DFT results

compound  case  method  remark  result
N_O in amorphous In-Ga-Zn-O (In:Ga:Zn = 2:1:2)  charge -1, as a nitride ion, with N bonded to Ga at 1.85 Å, Ga at 1.87 Å, Zn at 1.94 Å, Zn at 2.07 Å  r²SCAN  a learned potential made the glass  highest harmonic wavenumber of the defect's atoms, with the host held 815 cm-1; Bader charge of that N -1.60 e
interstitial Cl in amorphous InGaZnO4 of low density (5.24 g/cm³)  charge -1, as a chloride ion, with Cl bonded to Zn at 2.37 Å, Zn at 2.53 Å  r²SCAN  a learned potential made the glass  highest harmonic wavenumber of the defect's atoms, with the host held 219 cm-1; Bader charge of that Cl -0.68 e
N_O in amorphous In-Ga-Zn-O (In:Ga:Zn = 2:3:1)  charge -1, as a nitride ion, with N bonded to Ga at 1.89 Å, In at 2.06 Å, Ga at 2.09 Å, Zn at 2.17 Å  r²SCAN  a learned potential made the glass  highest harmonic wavenumber of the defect's atoms, with the host held 682 cm-1; Bader charge of that N -1.60 e
F_O in amorphous In-Ga-Zn-O (In:Ga:Zn = 4:2:3)  charge +1, as a fluoride ion, with F bonded to Ga at 1.87 Å, Zn at 2.16 Å, In at 2.29 Å  r²SCAN  a learned potential made the glass  highest harmonic wavenumber of the defect's atoms, with the host held 450 cm-1; Bader charge of that F -0.79 e
F_O in amorphous In-Ga-Zn-O (In:Ga:Zn = 3:2:1)  charge -1, as a fluoride ion, with two electrons trapped near it, with F bonded to In at 2.22 Å, In at 2.31 Å, In at 2.36 Å  r²SCAN  a learned potential made the glass; in a larger cell the conduction band may take its electrons  highest harmonic wavenumber of the defect's atoms, with the host held 323 cm-1; Bader charge of that F -0.80 e
N dopant at the O site of amorphous Ga-Zn-O with cation ratio Ga:Zn = 1:2  charge -1, as a nitride ion, with N bonded to Ga at 1.85 Å, Zn at 1.91 Å, Zn at 1.93 Å, Zn at 1.96 Å  r²SCAN  a learned potential made the glass  highest harmonic wavenumber of the defect's atoms, with the host held 730 cm-1; Bader charge of that N -1.55 e
F_O in amorphous In-Ga-Zn-O (In:Ga:Zn = 1:3:6)  charge -1, as a fluoride ion, with two electrons trapped near it, with F bonded to Ga at 1.80 Å  r²SCAN  a learned potential made the glass; in a larger cell the conduction band may take its electrons  highest harmonic wavenumber of the defect's atoms, with the host held 510 cm-1; Bader charge of that F -0.80 e
one added water molecule (whole or as two hydroxyls) in amorphous In-Ga oxide (In:Ga = 1:2)  charge 0, as two hydroxyls, with O bonded to Ga at 1.84 Å, Ga at 1.94 Å, and O bonded to Ga at 1.93 Å, Ga at 2.01 Å  r²SCAN  a learned potential made the glass  highest harmonic wavenumber of the defect's atoms, with the host held 3677 cm-1; mean Bader charge of that O -1.31 e
F at an interstitial site in amorphous In-Ga-Zn oxide (In:Ga:Zn = 3:1:1 at. ratio)  charge -1, as a fluoride ion, with F bonded to In at 2.15 Å, In at 2.27 Å  r²SCAN  a learned potential made the glass  highest harmonic wavenumber of the defect's atoms, with the host held 333 cm-1; Bader charge of that F -0.79 e
amorphous gallium zinc oxide (Ga:Zn = 1:1 in atomic ratio) with interstitial fluorine  charge -1, as a fluoride ion, with F bonded to Zn at 1.97 Å, Ga at 2.05 Å, Zn at 2.43 Å  r²SCAN  a learned potential made the glass  highest harmonic wavenumber of the defect's atoms, with the host held 379 cm-1; Bader charge of that F -0.80 e
F dopant at the O site of amorphous Ga-Zn-O with cation ratio Ga:Zn = 2:1  charge -1, as a fluoride ion, with two electrons trapped near it, with F bonded to Zn at 2.09 Å, Zn at 2.17 Å, Ga at 2.17 Å  r²SCAN  a learned potential made the glass  highest harmonic wavenumber of the defect's atoms, with the host held 324 cm-1; Bader charge of that F -0.83 e
F_O in amorphous In-Ga-Zn-O (In:Ga:Zn = 5:1:6)  charge +1, as a fluoride ion, with F bonded to Zn at 1.98 Å, Zn at 2.19 Å, In at 2.30 Å  r²SCAN  a learned potential made the glass  highest harmonic wavenumber of the defect's atoms, with the host held 405 cm-1; Bader charge of that F -0.81 e
Cl_O in amorphous In-Ga-Zn-O (In:Ga:Zn = 2:2:1)  charge +1, as a chloride ion, with Cl bonded to Zn at 2.45 Å, In at 2.59 Å, In at 2.90 Å  r²SCAN  a learned potential made the glass  highest harmonic wavenumber of the defect's atoms, with the host held 239 cm-1; Bader charge of that Cl -0.68 e
F dopant at the O site of amorphous In-Ga-O with cation ratio In:Ga = 2:1  charge +1, as a fluoride ion, with F bonded to In at 2.21 Å, In at 2.21 Å, In at 2.43 Å, In at 2.63 Å  r²SCAN  a learned potential made the glass  highest harmonic wavenumber of the defect's atoms, with the host held 370 cm-1; Bader charge of that F -0.81 e
one added water molecule (whole or as two hydroxyls) in amorphous In-Zn oxide (In:Zn = 1:2)  charge 0, as two hydroxyls, with O bonded to Zn at 1.99 Å, Zn at 2.14 Å, In at 2.27 Å, and O bonded to Zn at 2.09 Å, In at 2.17 Å  r²SCAN  a learned potential made the glass  highest harmonic wavenumber of the defect's atoms, with the host held 3398 cm-1; mean Bader charge of that O -1.29 e
Cl_i in amorphous Ga2O3  charge -1, as a chloride ion, with Cl bonded to Ga at 2.20 Å  r²SCAN  a learned potential made the glass  highest harmonic wavenumber of the defect's atoms, with the host held 333 cm-1; Bader charge of that Cl -0.65 e
Cl dopant at the O site of amorphous Ga-Zn-O with cation ratio Ga:Zn = 1:5  charge +1, as a chloride ion, with Cl bonded to Ga at 2.27 Å, Zn at 2.34 Å, Zn at 2.48 Å  r²SCAN  a learned potential made the glass  highest harmonic wavenumber of the defect's atoms, with the host held 298 cm-1; Bader charge of that Cl -0.64 e
amorphous indium zinc oxide (In:Zn = 1:1 in atomic ratio) with interstitial fluorine  charge -1, as a fluoride ion, with F bonded to In at 2.12 Å, Zn at 2.27 Å, Zn at 2.38 Å  r²SCAN  a learned potential made the glass  highest harmonic wavenumber of the defect's atoms, with the host held 380 cm-1; Bader charge of that F -0.81 e
Cl on O's site in amorphous In-Ga-Zn oxide (In:Ga:Zn = 1:1:4)  charge -1, as a chloride ion, with two electrons trapped near it, with Cl bonded to Ga at 2.49 Å, Zn at 2.51 Å, Zn at 2.62 Å, In at 2.78 Å  r²SCAN  a learned potential made the glass; in a larger cell the conduction band may take its electrons  highest harmonic wavenumber of the defect's atoms, with the host held 216 cm-1; Bader charge of that Cl -0.69 e
O at an interstitial site in amorphous In-Ga-Zn oxide (In:Ga:Zn = 5:1:3 at. ratio)  charge -2, as an oxide ion, with O bonded to Zn at 2.01 Å, Ga at 2.02 Å, In at 2.11 Å, In at 2.12 Å  r²SCAN  a learned potential made the glass  highest harmonic wavenumber of the defect's atoms, with the host held 565 cm-1; Bader charge of that O -1.28 e
F on O's site in amorphous In-Ga-Zn oxide (In:Ga:Zn = 1:1:2)  charge +1, as a fluoride ion, with F bonded to In at 2.12 Å, Zn at 2.32 Å, Zn at 2.40 Å, In at 2.44 Å  r²SCAN  a learned potential made the glass  highest harmonic wavenumber of the defect's atoms, with the host held 364 cm-1; Bader charge of that F -0.80 e
O at an interstitial site in amorphous In-Ga-Zn oxide (In:Ga:Zn = 1:4:1 at. ratio)  charge -2, as an oxide ion, with O bonded to Ga at 1.90 Å, Ga at 1.92 Å, Zn at 1.93 Å  r²SCAN  a learned potential made the glass  highest harmonic wavenumber of the defect's atoms, with the host held 618 cm-1; Bader charge of that O -1.31 e
O at an interstitial site in amorphous In-Ga-Zn oxide (In:Ga:Zn = 1:2:1 at. ratio)  charge -2, as an oxide ion, with O bonded to Ga at 1.84 Å, Ga at 1.93 Å, Zn at 2.00 Å  r²SCAN  a learned potential made the glass  highest harmonic wavenumber of the defect's atoms, with the host held 589 cm-1; Bader charge of that O -1.31 e